Compound  Space group  Method  E_f [eV/atom]
Re2Cr  P-3m1  PBE  0.19